First-principles data

- amorphous HfO2 surface bearing 6.7 OH groups per nm², reaction [C4H10N]* + HfCl4 → Cl* + [C4H10N]HfCl3 at a full inhibitor layer of butylamine (bound by BuNH2 + OH* → C4H10N* + H2O; 4.2 per nm²), less one molecule per cell,, in-plane cell area 1.19 nm², pressure of the gas 10 Pa: transition-state theory on r²SCAN+rVV10 (remark: not checked against measurements; from a constrained structure, not a true saddle; one patch of a glass that a learned potential made; the constraint may raise the top; the products lie above the transition state; with estimated vibrations) lg(A/s⁻¹) for the forward reaction of the adsorbed reactant, T = 250 °C 13.1, lg(k/s⁻¹) for the reaction starting from the adsorbed state, 250 °C 2.7
- clean TiN(100), reaction Ru(EtCp)(dmpd) → Ru(dmpd)* + EtCp* (Ru(EtCp)(dmpd) = (2,4-dimethylpentadienyl)(ethylcyclopentadienyl)ruthenium) at a full inhibitor layer of pyridine (bound by pyridine → C5H4N* + ½ H2; 4.5 per nm²), in-plane cell area 1.78 nm², pressure of the gas 10 Pa: transition-state theory on r²SCAN+rVV10 (remark: not checked against measurements; from a constrained structure, not a true saddle; with estimated vibrations) lg(A/s⁻¹) for the forward reaction of the adsorbed reactant, T = 250 °C 13.9, lg(k/s⁻¹) for the reaction starting from the adsorbed state, 250 °C -60.8
- amorphous SiO2 surface bearing 4.1 OH groups per nm², reaction Ru(tmm)(CO)3 → Ru(tmm)(CO)2* + CO (Ru(tmm)(CO)3 = tricarbonyl(trimethylenemethane)ruthenium) at a full inhibitor layer of butylphosphonic acid (bound by BuPO3H2 + OH* → PC4H10O3* + H2O; 3.4 per nm²), in-plane cell area 1.45 nm², pressure of the gas 10 Pa: transition-state theory on r²SCAN+rVV10 (remark: not checked against measurements; from a constrained structure, not a true saddle; one patch of a glass that a learned potential made; the slab has a lower form; with estimated vibrations) lg(A/s⁻¹) for the forward reaction of the adsorbed reactant, T = 250 °C 11.9, lg(k/s⁻¹) for the reaction starting from the adsorbed state, 250 °C -23.0
- clean Ru(0001), reaction PhCOOH → C7H5O2* + H* (by C-H scission; PhCOOH = benzoic acid), in-plane cell area 1.01 nm², pressure of the gas 10 Pa: transition-state theory on r²SCAN+rVV10 (remark: this method missed its lab check on sticking probabilities; with estimated vibrations) lg(A/s⁻¹) for the forward reaction of the adsorbed reactant, T = 250 °C 12.9, lg(k/s⁻¹) for the reaction starting from the adsorbed state, 250 °C 6.0
- clean Mo(110), reaction SiH3(NiPr2) → SiH3* + NiPr2* (SiH3(NiPr2) = (diisopropylamino)silane), in-plane cell area 1.12 nm², pressure of the gas 10 Pa: transition-state theory on r²SCAN+rVV10 (remark: this method missed its lab check on sticking probabilities; with estimated vibrations) lg(A/s⁻¹) for the forward reaction of the adsorbed reactant, T = 250 °C 12.9, lg(k/s⁻¹) for the reaction starting from the adsorbed state, 250 °C 7.2
- 2×1 reconstruction of Si(100) with one NH2 and one H coadsorbed on each dimer and NH2 at the same end of every dimer in a row, reaction Si-H* + SiMe3(NMe2) → Si-SiMe3* + HNMe2 (SiMe3(NMe2) = (dimethylamino)trimethylsilane), in-plane cell area 1.18 nm², pressure of the gas 10 Pa: transition-state theory on r²SCAN+rVV10 (remark: this method missed its lab check on sticking probabilities; a higher saddle may lie on the way; the saddle covers only part of the step; with estimated vibrations) lg(A/s⁻¹) for the forward reaction of the adsorbed reactant, T = 250 °C 9.8, lg(k/s⁻¹) for the reaction starting from the adsorbed state, 250 °C -4.5
- a-Si3N4 slab terminated by NH2 (4.3 nm⁻²) and NH (4.3 nm⁻²), reaction MoOF4 → MoOF3* + F* at a full inhibitor layer of acetylacetone (enol) (bound by Hacac + NH2* → C5H7O2* + NH3; 3.4 per nm²), less one molecule per cell,, in-plane cell area 1.16 nm², pressure of the gas 10 Pa: transition-state theory on r²SCAN+rVV10 (remark: not checked against measurements; an unconfirmed saddle; its edge-sharing tetrahedra may be unusually reactive; one patch of a glass that a learned potential made; other bonds change too; the slab has a lower form; with estimated vibrations) lg(A/s⁻¹) for the forward reaction of the adsorbed reactant, T = 400 °C 11.2, lg(k/s⁻¹) for the reaction starting from the adsorbed state, 400 °C -4.0
- clean Cu(111), reaction Hthd → C11H19O2* + H* (by C-H scission; Hthd = 2,2,6,6-tetramethyl-3,5-heptanedione (enol)), in-plane cell area 1.48 nm², pressure of the gas 10 Pa: transition-state theory on r²SCAN+rVV10 (remark: this method missed its lab check on sticking probabilities; with estimated vibrations) lg(A/s⁻¹) for the forward reaction of the adsorbed reactant, T = 250 °C 13.2, lg(k/s⁻¹) for the reaction starting from the adsorbed state, 250 °C 1.6
- native oxide of tungsten, modeled as amorphous WO3 with 4.1 OH per nm², reaction Hf(NMe2)4 → HfC8H24N4(H2)* (in which the surface's O-H bond parts, with what it took from the surface in brackets; Hf(NMe2)4 = tetrakis(dimethylamido)hafnium) at a full inhibitor layer of trimethoxy(propyl)silane (bound by Si(nPr)(OMe)3 + H* → SiC5H13O2* + CH4O; 2.0 per nm²), less one molecule per cell,, in-plane cell area 1.46 nm², pressure of the gas 10 Pa: transition-state theory on r²SCAN+rVV10 (remark: not checked against measurements; from a constrained structure, not a true saddle; one patch of a glass that a learned potential made; with estimated vibrations) lg(A/s⁻¹) for the forward reaction of the adsorbed reactant, T = 250 °C 9.6, lg(k/s⁻¹) for the reaction starting from the adsorbed state, 250 °C -26.1
- bare W(110), reaction Mo(CO)6 → Mo(CO)6* (between the inhibitors) at a full inhibitor layer of isopropanol (bound by iPrOH → C3H7O* + ½ H2; 4.0 per nm²), less one molecule per cell,, 1.48 nm² cell, gas at 10 Pa: transition-state theory on r²SCAN+rVV10 (remark: not checked against measurements; from a constrained structure, not a true saddle; the inhibitors move aside, over an unknown barrier; the top may be a constrained point on the way into the layer; with estimated vibrations) lg(A/s⁻¹) for the forward reaction of the adsorbed reactant, T = 250 °C 13.5, lg(k/s⁻¹) for the reaction starting from the adsorbed state, 250 °C 6.0
- bare Co(0001), reaction Ru(EtCp)2 → C14H17Ru* + H* (by C-H scission; Ru(EtCp)2 = bis(ethylcyclopentadienyl)ruthenium) at a full inhibitor layer of (dimethylamino)trimethylsilane (bound by SiMe3(NMe2) → SiC5H14N* + ½ H2; 2.0 per nm²), less one molecule per cell,, 1.47 nm² cell, gas at 10 Pa: transition-state theory on r²SCAN+rVV10 (remark: not checked against measurements; the top may be a constrained point on the way into the layer; with estimated vibrations) lg(A/s⁻¹) for the forward reaction of the adsorbed reactant, T = 250 °C 13.1, lg(k/s⁻¹) for the reaction starting from the adsorbed state, 250 °C 3.3
- native oxide of molybdenum, modeled as amorphous MoO3 with 4.1 OH per nm², reaction O-[C3H9Si]* + MoO2Cl2 → O-MoOCl2(O[C3H9Si])* at a full inhibitor layer of (dimethylamino)trimethylsilane (bound by SiMe3(NMe2) + H* → SiC3H9* + C2H7N; 2.7 per nm²), less one molecule per cell,, in-plane cell area 1.46 nm², pressure of the gas 10 Pa: transition-state theory on r²SCAN+rVV10 (remark: not checked against measurements; from a constrained structure, not a true saddle; one patch of a glass that a learned potential made; with estimated vibrations) lg(A/s⁻¹) for the forward reaction of the adsorbed reactant, T = 400 °C 13.2, lg(k/s⁻¹) for the reaction starting from the adsorbed state, 400 °C -4.9
- amorphous Ta2O5 with 4.7 OH per nm², reaction O-H* + MoO2Cl2 → O-MoO2Cl* + HCl at a full inhibitor layer of ethanol (bound by EtOH + OH* → C2H5O* + H2O; 4.7 per nm²), less one molecule per cell,, 1.27 nm² cell, gas at 10 Pa: transition-state theory on r²SCAN+rVV10 (remark: not checked against measurements; from a constrained structure, not a true saddle; one patch of a glass that a learned potential made; the products lie above the transition state; the slab has a lower form; with estimated vibrations) lg(A/s⁻¹) for the forward reaction of the adsorbed reactant, T = 400 °C 13.2, lg(k/s⁻¹) for the reaction starting from the adsorbed state, 400 °C 9.6
- disordered RuO2 layer on Ru(0001), with 3.8 OH per nm² (a model of ruthenium's native oxide), reaction pyridine → C5H4N* + H* (by C-H scission), 1.57 nm² cell, gas at 10 Pa: transition-state theory on r²SCAN+rVV10 (remark: this method missed its lab check on sticking probabilities; includes a rearrangement of the surface; one patch of a glass that a learned potential made; with estimated vibrations) lg(A/s⁻¹) for the forward reaction of the adsorbed reactant, T = 250 °C 12.4, lg(k/s⁻¹) for the reaction starting from the adsorbed state, 250 °C -2.1
- hydroxylated (-111) surface of monoclinic ZrO2, with 4.5 bridging OH groups per nm², reaction [C2H5O]* + Ru(EtCp)2 → EtCp* + [C2H5O]Ru(EtCp) (Ru(EtCp)2 = bis(ethylcyclopentadienyl)ruthenium) at a full inhibitor layer of ethanol (bound by EtOH + OH* → C2H5O* + H2O; 4.5 per nm²), less one molecule per cell,, in-plane cell area 1.33 nm², pressure of the gas 10 Pa: transition-state theory on r²SCAN+rVV10 (remark: not checked against measurements; a higher saddle may lie on the way; from a constrained structure, not a true saddle; the constraint may raise the top; with estimated vibrations) lg(A/s⁻¹) for the forward reaction of the adsorbed reactant, T = 250 °C 12.5, lg(k/s⁻¹) for the reaction starting from the adsorbed state, 250 °C -24.7
- amorphous TiO2 surface bearing 4.1 OH groups per nm², reaction O-H* + MoO2Cl2 → O-MoOCl2(OH)*, in-plane cell area 1.46 nm², pressure of the gas 10 Pa: transition-state theory on r²SCAN+rVV10 (remark: this method missed its lab check on sticking probabilities; a lower path may exist; one patch of a glass that a learned potential made; with estimated vibrations) lg(A/s⁻¹) for the forward reaction of the adsorbed reactant, T = 250 °C 13.5, lg(k/s⁻¹) for the reaction starting from the adsorbed state, 250 °C 1.5
- amorphous Al2O3 surface bearing 7.2 OH groups per nm², reaction MoCl5 → MoCl4* + Cl* at a full inhibitor layer of butylsilane (bound by SiH3(nBu) + H* → SiC4H11* + H2; 2.7 per nm²), in-plane cell area 1.11 nm², pressure of the gas 10 Pa: transition-state theory on r²SCAN+rVV10 (remark: not checked against measurements; an unconfirmed saddle; one patch of a glass that a learned potential made; the slab has a lower form; with estimated vibrations) lg(A/s⁻¹) for the forward reaction of the adsorbed reactant, T = 400 °C 12.4, lg(k/s⁻¹) for the reaction starting from the adsorbed state, 400 °C 4.2
- Cu2O(100) with 5.6 bridging OH per nm² (a model of copper's native oxide), reaction O-[C6H11]* + HfCl4 → O-HfCl3* + [C6H11]Cl at a full inhibitor layer of 3-hexyne (bound by hexyne + H* → C6H11*; 2.8 per nm²), less one molecule per cell,, 1.43 nm² cell, gas at 10 Pa: transition-state theory on r²SCAN+rVV10 (remark: not checked against measurements; a higher saddle may lie on the way; a surface atom is drawn up, over an unknown barrier; an unconfirmed saddle; other bonds change too; with estimated vibrations) lg(A/s⁻¹) for the forward reaction of the adsorbed reactant, T = 250 °C 13.1, lg(k/s⁻¹) for the reaction starting from the adsorbed state, 250 °C -22.2
- amorphous Si2N2O with surface coverages of 1.7 nm⁻² for NH2, 3.4 nm⁻² for OH and 3.4 nm⁻² for NH, reaction N-H* + Hf(NEtMe)4 → N-Hf(NEtMe)3* + HNEtMe (Hf(NEtMe)4 = tetrakis(ethylmethylamido)hafnium), in-plane cell area 1.18 nm², pressure of the gas 10 Pa: transition-state theory on r²SCAN+rVV10 (remark: this method missed its lab check on sticking probabilities; crowded by its periodic images; its edge-sharing tetrahedra may be unusually reactive; one patch of a glass that a learned potential made; the slab has a lower form; with estimated vibrations) lg(A/s⁻¹) for the forward reaction of the adsorbed reactant, T = 250 °C 8.7, lg(k/s⁻¹) for the reaction starting from the adsorbed state, 250 °C 5.6